Computed values

DFT-r2SCAN predicts that Fe2Co2Ni2GaAl in P-4m2 has a states at the Fermi level per eV per atom of its element (Fe 3d) of 0.59, a states at the Fermi level per eV per atom of its element (Co 3d) of 0.16, a states at the Fermi level per eV per atom of its element (Ni 3d) of 0.62, a states at the Fermi level per eV per atom of its element (Ga 4s) of 0.041, a states at the Fermi level per eV per atom of its element (Ga 4p) of 0.24 and a states at the Fermi level per eV per atom of its element (Al 3p) of 0.25.

r2SCAN+rVV10 predicts that C26H20Eu2N4O18 in P-1 has a gap slope with pressure of 35.3 meV/GPa, a theoretical gap slope with log volume of -0.70 eV, a theoretical least direct gap slope with log volume of -0.55 eV, a log moment slope with log volume of 0.02 and a hydrostatic bulk modulus of 19.8 GPa.

DFT-r2SCAN predicts that monoclinic Au1 Ga4 In1 in C2/m, no. 12 has a mean Bader charge (Au) of -0.99 e, a mean Bader charge (In) of 0.55 e and a mean Bader charge (Ga) of 0.11 e.

DFT-r2SCAN predicts that triclinic H1 K1 O10 P3 Y1 in P1̄, no. 2 has a hole mass (at 8° from a) of 4.1 m_e, a hole mass (at 15° from c) of 8.9 m_e and a hole mass (at 8° from the normal to the ac plane) of 13 m_e.

DFT-r2SCAN predicts that tetragonal Al4 Ga1 Ir1 in I4₁/amd, no. 141 has a unscreened plasma energy of free electrons of 5.53 eV, a least unscreened plasma energy over polarisations of 5.42 eV, a lowest plasmon of 16.67 eV, a plasmonic quality −ε1/ε2 at 633 nm of 0.14, a sunlight absorbed by an opaque piece of 36 % and a daylight through a 10 nm film of 39 %.

DFT-HSE06 gives monoclinic Ac2 O4 in C2/m, no. 12 a theoretical band gap of 5.02 eV.

r2SCAN+rVV10 gives monoclinic Ac1 K2 Se4 U1 in P2/m, no. 10 a hole mass (along b) of 0.31 m_e and a hole mass (at 2° from a) of 4.5 m_e.

DFT-r2SCAN predicts that hexagonal Hf4 N2 Sn1 Zn1 in P6̄m2, no. 187 has an interband ε2 (0.5 eV) of 62, an interband ε2 (0.75 eV) of 35, an interband ε2 (1 eV) of 37, an interband ε2 (1.25 eV) of 41, an interband ε2 (1.5 eV) of 29 and an interband ε2 (2 eV) of 17.

DFT-HSE06 predicts that triclinic C₁₂H₄F₄I₂N₂ in P1̄, no. 2 has a theoretical least direct gap of 3.28 eV, a theoretical band gap with spin-orbit coupling of 3.13 eV and a theoretical least direct gap with spin-orbit coupling of 3.20 eV.

r2SCAN+rVV10 gives monoclinic C₄H₆O₆ in P2₁, no. 4 a shear modulus of 14.6 GPa, a Young's modulus of 36.6 GPa, a Poisson ratio of 0.25, a density of 1.88 g/cm³, a hydrostatic bulk modulus of 19.4 GPa and a universal anisotropy index of 2.4.

r2SCAN+rVV10 gives trigonal Cd2 Cs1 K1 Sb2 in P3̄m1, no. 164 a formation energy of -0.51 eV per atom.

DFT-r2SCAN gives tetragonal Cu2 La5 Sb1 in I4/mcm, no. 140 an electrons per atom (filled shells, Sb 5s) of 1.5, a band centre from the Fermi level (filled shells, Sb 5s) of -9.39 eV, an electrons per atom (filled shells, Sb 5p) of 3.7 and a band centre from the Fermi level (filled shells, Sb 5p) of -2.69 eV.

DFT-r2SCAN predicts that tetragonal Cu2 Ga2 Mn4 N1 in P4/mmm, no. 123 has an electrons per atom (filled shells, Ga 4p) of 2.8, a band centre from the Fermi level (filled shells, Ga 4p) of -3.45 eV, an electrons per atom (filled shells, N 2p) of 4.4 and a band centre from the Fermi level (filled shells, N 2p) of -6.18 eV.

DFT-r2SCAN predicts that Ca2Rh5Ge4 in Fmmm has a plasma frequency of 3.88 eV, a rms Fermi velocity of 4.81 ×10⁵ m/s, a resistivity times mean free path of 17.6 ×10⁻¹⁶ Ω m², a lowest plasma frequency of 2.00 eV, a highest plasma frequency of 5.77 eV and a resistivity times mean free path along best axis of 8.77 ×10⁻¹⁶ Ω m².

r2SCAN+rVV10 predicts that triclinic C₆H₂ClLi₂N₉ in P1, no. 1 has a mean electron effective mass of 1.80 electron masses.

DFT-r2SCAN predicts that trigonal Ag1 Cr1 Se2 in P3̄m1, no. 164 has a field gradient Vzz (Se) of -0.34 ×10²¹ V/m² and a field gradient's asymmetry (Se) of 0.00.